First-principles data

| Compound | Symmetry | Case | Theory | Remark | Result |
|---|---|---|---|---|---|
| SiH* dissociation to H* and Si* on the Cu(111) surface | - | - | RPBE//rev-vdW-DF2 | - | energy barrier for the surface reaction from the adsorbed initial state 0.55 eV |
| bare tungsten(110) | - | reaction MoOCl4 → MoOCl3* + Cl* at a full inhibitor layer of ethanol (bound by EtOH → C2H5O* + ½ H2; 6.7 per nm²), 1.48 nm² slab cell, gas phase at 10 Pa | transition-state theory on optB88-vdW//r²SCAN+rVV10 | not checked against measurements; each molecule is taken to wait as the bound ion; from a constrained structure, not a true saddle; the adsorbed precursor is ionized, so this holds only at about one per cell; the top may be a constrained point on the way into the layer; with estimated vibrations | log10 k_fwd (k_fwd in s⁻¹, adsorbed reactant) at 400 °C -3.3 |
| YIr3B2 | P6/mmm | after r2SCAN structural relaxation | r²SCAN + Boltzmann transport with a constant relaxation time | this method missed its lab check on Hall coefficients for a constant mean free path; so anisotropic that a polycrystal's value can lie far from the mean | low-field ordinary Hall constant at 295 K for a field applied along the a direction (positive if hole-like) 2.60 ×10⁻¹⁰ m³/C; ordinary part of the weak-field Hall coefficient at 295 K for H//c (RH < 0 if electron-like) -5.28 ×10⁻¹⁰ m³/C; directionally averaged low-field Hall coefficient R0 at T = 295 K -0.023 ×10⁻¹⁰ m³/C |
| cyclo[CH(SiI2)CHCHCHCH](a) → cyclo[CH(SiI)CHCHCHCH](a) + I(a) step on a NbSi2(10-12) slab with Si termination | - | - | RPBE//rev-vdW-DF2 | a bond is so stretched that an adsorbate may be little more than its pieces | energy barrier for the surface reaction from the adsorbed initial state 0.08 eV |
| WF6 on 4H-SiC(0001) terminated by one H atom per surface Si atom | - | molecularly adsorbed at 1.02 per nm² | r²SCAN+rVV10 | - | net QTAIM charge of the adsorbate -0.03 e; adsorption-induced vacuum level shift 0.00 eV |
| Li2AuIn | F-43m | after r2SCAN structural relaxation | HSE06 + Boltzmann transport with a constant mean free path | the same calculation in r2SCAN missed its lab check | ordinary low-field Hall coefficient RH at 295 K (negative for electrons) 0.637 ×10⁻¹⁰ m³/C |
| fourth transition state in the aqueous cleavage of the B-N bond of B(OH)2-NHSiH3 (a cluster model of SiBN) by F⁻ | - | 3 further explicit waters, etchant at 1 mol/L, associative path; at this point: B-N breaks | B3LYP-D4/C-PCM | - | length of the B–N bond to the leaving group 2.091 angstrom; imaginary-mode frequency νi (magnitude) 262 cm-1 |
| amorphous In-Ga-Zn oxide (In:Ga:Zn = 1:3:6) | - | O atom (bonded to 1 Ga and 3 Zn; 3.60 Å from the defect) at interstitial H (charge +1; as a hydroxyl; nearest metals Zn at 2.4 Å, Zn at 2.5 Å, Zn at 2.7 Å, Ga at 2.9 Å and In at 2.9 Å) | r2SCAN | not checked against measurements; a learned potential made the glass; without the cell's charged background, about 0.2 eV higher per unit of positive charge; with the core hole its sign may differ | initial-state contribution to the O 1s binding energy shift from the average over O atoms in the defect-free film 0.35 eV; defect-induced initial-state shift in the O 1s binding energy of the same atom 0.20 eV |
| N dangling bond (backed by two Si) near the interface of Si3N4 on Si(001) | - | in the amorphous Si3N4, 4.2 Å away from interface 2 | HSE06 | one site in one model; one charge is only metastable; the glass itself may hold the carrier; this method missed its lab check | 0/-1 CTL with respect to the VBM of Si -0.49 eV |
| aqueous cleavage of the B-O bond of [B(OH)3-OSiH3]⁻ (a cluster model of borosilicate glass) by water (helped by H3PO4) | - | 3 more waters included explicitly, 1 mol dm⁻³ etchant, proceeds dissociatively | PBE0-D3(BJ)/SMD//B3LYP-D4 | this method missed its lab check | Gibbs free energy of the reactant complex relative to the separated reactants at 25 °C -28.2 kJ mol⁻¹; Gibbs energy of the first transition state relative to the separated reactants (B-O breaks and 2 H transfers, 25 °C) -10.8 kJ/mol; ΔG of INT relative to isolated reactants at 25 °C (bond broken, vacated site empty) -47.6 kJ mol⁻¹; ΔG_TS2 relative to the free reactants (B-O bond forming, T = 25 °C) -0.4 kJ mol⁻¹; G_rel of the product complex (25 °C, reference: infinitely separated reactants) -8.0 kJ mol⁻¹ |
| gas-phase dissociation NEt3⁺ → CH3CH2N(CH2CH2)CH2CH3⁺ (rearranged) + H | - | parent molecule: triethylamine | ωB97M-V//ωB97X-D3(BJ) | not checked against measurements | dissociation energy at 0 K 1.32 eV |
| gas-phase reaction Hf(OMe)3(OtBu) → Hf(OH)(OMe)3 + Me2C=CH2 | - | - | transition-state theory on PBE0-D3(BJ) | not checked against measurements | log10 of the high-pressure-limit unimolecular rate constant k∞ in s⁻¹ at 200 °C -14.0; log10 of the high-pressure-limit unimolecular rate constant k∞ in s⁻¹ at 300 °C -9.2; log10 of the high-pressure-limit unimolecular rate constant k∞ in s⁻¹ at 400 °C -5.7 |